Computed values

| Formula | Space group | Case | Method | Remark | Result | experiment |
|---|---|---|---|---|---|---|
| Sc3PdAl3Si2 | P-62m | - | PBEsol | - | bulk modulus 115 GPa | - |
| GaS (gallium(II) sulfide) | Pnnm | - | AM05 | doubtful: it includes the strain energy of another functional's geometry | energy of formation -0.6 eV per atom | GaS (P63/mmc): formation enthalpy = -46.4 kcal/mol (298 K, combustion calorimetry) |
| beta-NaFeO2-type cadmium germanium nitride(010) surface | - | 3.4-Å-thick slab | PBEsol | - | surface energy 1.4 J/m² | - |
| NiHf₂ | I4/mcm | Cu_Ni defect, 12.5% Cu-doped | r2SCAN | - | lattice constant a 6.391 Å; lattice constant c 5.230 Å; mean distance from the doped site to its 10 nearest neighbours 2.722 Å; change in volume per atom 0.414 % | - |
| Mn3Ir3Co3PbSi2 | Imm2 | - | MACE-MPA-0 (machine-learned potential) | - | volume 14 Å³ per atom | - |
| BaMgGa | P4/nmm | - | optPBE-vdW | - | density of states within about 0.4 eV of the Fermi level 0.774 states/eV per atom | - |
| Al₂VTi₃N₂(112̄0) surface | P3m1 | 4.4-Å-thick slab | HSE06 | doubtful: it includes the strain energy of another functional's geometry | surface energy 2.3 J/m² | - |
| Cu₃Co₂Hf₃ | P31m | Ir_Co defect, 1 out of 6 | r2SCAN+rVV10 | - | density of states within about 0.4 eV of the Fermi level 0.701 states/eV per atom | - |
| Mg₂BaSi₂ | I4/mmm | Al_Mg defect, 1 out of 10 | r2SCAN | - | substitution energy 0.3 eV | - |
| Zr3RuZn2 | P-3m1 | Ni substituting for Zn, 1 in 12 | PBEsol | - | substitution energy -0.2 eV | - |
| SbTeSe(100) surface | C2/m | 18.8-Å-thick slab | MS2 | doubtful: it includes the strain energy of another functional's geometry | surface energy 0.2 J/m² | - |
| Ti2CoAl | Cm | Ta substituting for Ti (3-fold site), 1 in 18 | MS-PBEl | - | density of states within about 0.4 eV of the Fermi level 0.867 states/eV per atom; spin polarisation near the Fermi level -11.33 %; net spin moment of the cell 6.574 μB; largest spin moment on one atom 0.920 μB | - |
| In₅Sc₃ | Cmmm | V_In⁰ defect (site 2 of 3), simulation box of 32 atoms | HSEsol | - | density of states within about 0.4 eV of the Fermi level 0.492 states/eV per atom | - |
| La₃NTeSe | P2₁/m | - | optB88-vdW | doubtful: it includes the strain energy of another functional's geometry | energy of formation -1.7 eV per atom | - |
| CuCo₄Ti₅(110) surface | P4/mmm | 4.1-Å-thick slab | PBEsol | - | density of states within about 0.2 eV of the Fermi level 0.896 states/eV per atom; largest spin moment on one atom 0.000 μB | - |
| ZrS₂ (zirconium(IV) sulfide) | Fd3̄m | (001)-oriented surface, 7.7-Å-thick slab | LDA | - | calculated band gap 0.5 eV | ZrS2 (P-3m1): band gap = 1.68 eV (n-type) |